Computed values

a free-standing (-101) film of 8 cation layers cut from monoclinic (P21/c) Hf0.5Zr0.5O2, Hf and Zr in alternate planes, in-plane lattice relaxed, with areas as cut, bare by HSE06 on r2SCAN+rVV10 geometries (remark: this method missed its lab check; the k-mesh can miss a band edge) -> depth of the bulk valence band maximum below the average of the two surface vacuum levels 7.51 eV
Pca2_1 ZrO2 (011) slab in vacuum (8 cation layers), polar axis ∥ c, double-sided HF adsorption at 3 per 38 Å² per face by r2SCAN+rVV10 (remark: the same calculation in HSE06 missed its lab check; sensitive to the arrangement of H; the k-mesh can miss a band edge) -> bulk-referenced ionization potential of the positively polarized surface 6.96 eV, bulk-based ionization potential (IP) of the negative polar face 8.33 eV
Pca2_1 HfO2 (011) slab in vacuum (8 cation layers), polar axis ∥ c, double-sided HCl adsorption at 3 per 37 Å² per face by one-shot HSE06 on r2SCAN+rVV10 orbitals and geometries (remark: this method missed its lab check; it may have no barrier to the lower form; sensitive to the arrangement of H; only metastable; the k-mesh can miss a band edge) -> bulk-referenced ionization potential of the positively polarized surface 8.66 eV, bulk-based ionization potential (IP) of the negative polar face 9.24 eV